Calculated properties

With HSE12, we obtain for the (110) CoNi$_5$ surface in P4/mmm, no. 123 (3.5 Å film) (remark: doubtful: the run may have ended in a false, metastable or unconverged electronic or spin state) a DOS within ~0.2 eV of E$_F$ of 0.131 states/eV per atom, a spin polarisation near the Fermi level of 51.11 % and a largest single-site spin moment (m$_{max}$) of 2.340 μB.
With r2SCAN, we obtain for Ca$_2$RhNiGe$_2$ in P$\bar{4}$m2, no. 115 a DOS within ~0.4 eV of E$_F$ of 0.745 states/eV per atom.